Computed values

Crystal	Symmetry	Case	Functional	Remark	Result
near-interface Ge vacancy, SiO₂ on relaxed (001) Si₀.₂₅Ge₀.₇₅	-	distance into Si₀.₂₅Ge₀.₇₅ from interface 2: 3.3 Å, first coordination shell of 3 Ge and 1 Si	HSE06	one site in one model; a nearby site is lower; a lower state of another sort isn't counted; this method missed its lab check	transition level above valence band of Si0.25Ge0.75 (0/-1) 0.12 eV; transition level below conduction band of Si0.25Ge0.75 (0/-1) 0.71 eV; transition level above valence band of amorphous SiO2 (0/-1) 4.50 eV; transition level below conduction band of amorphous SiO2 (0/-1) 2.98 eV; transition level above valence band of Si0.25Ge0.75 (-1/-2) 0.64 eV; transition level below conduction band of Si0.25Ge0.75 (-1/-2) 0.19 eV
Ti5Si3	P63/mcm	cleavage on the (0001) plane, Mn5Si3-type structure	r²SCAN	this method missed its lab check; r2SCAN probably overstates the clean faces' magnetism; leaves out plastic flow and lattice trapping	Griffith mode-I fracture toughness (lowest over the crack front's directions) 1.03 MPa m^0.5; Griffith mode-I fracture toughness (highest over the crack front's directions) 1.04 MPa m^0.5
GaAs	-	(As_Ga–Ga_As) defect complex, charge +1, spin 1/2, about Cs symmetry, nucleus: Ga with 1 Ga at 2.39 Å and 3 As at 2.45 to 2.47 Å, 2.39 Å from the atom with the most spin	PBEsol on HSE06 geometries	probably depends on the cell's size; sensitive to the k-mesh	net spin on the atom (in its Voronoi cell) 0.004 electrons
an O vacancy near the interface of orthorhombic HfO2(100) on amorphous SiO2	-	1.9 Å into the amorphous SiO2 from interface 1, total charge +1, reaction: Si-H-Si → Si-Si + H on a nearby anion	r2SCAN + transition-state theory with a kT/h prefactor	one path at one site in one model; not checked against measurements	log10 of the zero-point-corrected forward rate per second (at 125 °C) -5.1; log10 of the zero-point-corrected forward rate per second (at 400 °C) 2.5; log10 of the zero-point-corrected reverse rate per second (at 125 °C) -27.2; log10 of the zero-point-corrected reverse rate per second (at 400 °C) -10.6
rhombohedral LaAlO3	R-3c	vanadium (V, which isn't a vacancy) on Al's site, net spin 0 μB at charge +2 and 1 μB at charge +1	r²SCAN	such energies were too low in their lab check	vertical emission energy if radiative (electron capture at charge +2) 2.16 eV; vertical photoionization energy (electron release from charge +1) 3.81 eV; vertical emission energy if radiative (hole capture at charge +1) 0.58 eV; vertical photoionization energy (hole release from charge +2) 2.23 eV
α-cristobalite SiO2(101) with 4.9 single silanols per nm²	-	reaction O-La(C5H5)2* + O3 → O-La(C5H5)(C5H5O3)* (oxidant's insertion; following O-H* + LaCp3 → O-La(C5H5)2* + CpH; the grafted La is bonded to two O and two OH of the surface), 1.63 nm² cell	rev-vdW-DF2//r2SCAN+rVV10	not checked against measurements; other bonds change too	reaction energy (from the separated reactants to the product) -0.66 eV
reaction TaH3Cp2(g) + 3 SiH2Cl2(g) → TaSi2(s) + SiCl2(g) + 5 C2H2(g) + 5/2 H2(g) + 4 HCl(g)	-	-	CCSD(T) with measured sublimation enthalpies and rev-vdW-DF2's formation energy of the solid	-	reaction enthalpy at 298 K 13.04 eV
reaction of adsorbed NiCl₂ with adsorbed hydrogen to form adsorbed NiCl and adsorbed HCl on Ni/Si-terminated NiSi(111) carrying 2.6 preadsorbed H atoms per nm²	-	slab cell with a surface area of 1.16 nm²	harmonic transition-state theory on rev-vdW-DF2	this method missed its lab check on clean surfaces' barriers; the layer rearranges into a higher form than its reference, and a lower one may exist; the barrier may be too low, as DFT didn't follow the whole path	log10 of the backward rate constant in s⁻¹ (300 °C, per site at unit coverages) 10.9
clean Si(001)-2×1	-	reaction SnH4(g) → SnH3* + H* (dissociative adsorption) at neighbouring atoms of two dimers in one row (bare Ge and bare Ge), 2.36 nm² cell	transition-state theory on HSE06-D3(BJ)//r2SCAN+rVV10	r2SCAN+rVV10 missed its lab check on barriers; a barrierless path may exist; a state with two lone dangling bonds may have a lower, spin-polarized form	log10 of the rate constant of crossing the barrier in s⁻¹ (from the adsorbed state, 400 °C) 8.9; log10 of the rate constant of crossing the barrier in s⁻¹ (from the adsorbed state, 600 °C) 9.5; log10 of the rate constant of crossing the barrier in s⁻¹ (from the adsorbed state, 800 °C) 10.0; log10 of the rate constant of crossing the barrier in s⁻¹ (from the adsorbed state, 1000 °C) 10.3
NiSi₂/Al₀.₈₆B₀.₁₄N/NiSi₂ stack in short circuit ((0001)-oriented wurtzite film, Si-terminated (111) electrodes)	-	8 cation planes thick, ordered alloy with zigzag chains of the rarer cation, fluorite-type NiSi2 strained to fit the film, abrupt single-domain model, planes counted from the interface that the polarization points away from	r2SCAN+rVV10	not checked against measurements; the electrode is strained by up to 5.8%; an electrode reconstructed	mean cation Bader charge in cation plane 7 2.36 e; mean cation Bader charge in cation plane 8 2.25 e
bare Ta(110)	-	reaction SiH3(NiPr2) → SiH3* + NiPr2* (dissociative adsorption), 1.23 nm² cell	rev-vdW-DF2//r2SCAN+rVV10	not checked against measurements	adsorption energy before reaction (negative if bound) -2.44 eV; reaction energy (from the separated reactants to the product, at the best site found) -2.90 eV
TaN	#187	cleavage along a (101̄0) plane doped with Re at Ta sites, WC structure type, Re coverage 2.95 nm⁻² (1 per 4 primitive surface cells), neutral supercell, cut at a 1.70 Å interplanar gap, N termination on one side and Ta on the other, Re remaining on the relaxed Ta-terminated surface	r²SCAN	r2SCAN probably overstates the clean faces' magnetism	Bader charge of Re 0.54 e; shortest Re-N distance 2.124 Å; height of Re above the outermost host atom -0.56 Å; magnetic moment of Re 0.26 μB
first transition state in the aqueous cleavage of the Si-O bond of SiF3-OGa(OH)2(H2O) (a cluster model of a silicate of Ga) by OH⁻	-	3 further explicit waters, etchant at 1 mol/L, associative path; at this point: Si-O forms	ωB97M-V/SMD//B3LYP-D4	-	Si-O Wiberg bond order (bond to the leaving group) 0.88; intrinsic atomic orbital charge on the central Si 2.06 e; intrinsic atomic orbital charge on the leaving O -1.02 e; Si-O Wiberg bond order (forming bond) 0.16
manganese substituted for silicon at the coincidence interface between silicon-terminated CoSi₂(111) and ruthenium (0001)	-	area per solute 0.86 nm², surface cell ratio 7:13, relative rotation 5.2°, residual Ru strain 2% / 2%	r²SCAN	not checked against measurements; an idealized interface, with no sites tried inside the Ru; the conductor would break within itself first	free-surface segregation energy from a substitutional site in bulk CoSi2 (negative if bound) (solute on the Ru fracture surface) 1.25 eV
clean (100)-oriented TiN surface	-	Cl atom (bonded to Sn, and to Ti of the surface; one of 4 alike) of intact adsorbed SnCl4, adsorbate coverage of 0.86 per nm²	RPBE ΔSCF on r2SCAN+rVV10 geometries	not checked against measurements	core-level Cl 2p3/2 binding-energy shift (relative to Cl bonded to Sn in gaseous SnCl4, after adding the adsorbate-free surface's work function) -4.65 eV
amorphous multicomponent oxide with In, Ga and Zn cations in a mole ratio of 2:1:2	-	O atom (bonded to 3 In and 1 Zn; 3.74 Å from the defect) at an O vacancy (charge 0; the missing O was bonded to 1 In and 3 Zn; nearest metals Zn at 1.5 Å, In at 1.9 Å, Zn at 2.3 Å, Zn at 2.5 Å and Zn at 3.7 Å)	r²SCAN	such values missed their lab check; a learned potential made the glass	quadrupole coupling C_Q of ¹⁷O -2.74 MHz; field-gradient asymmetry η 0.47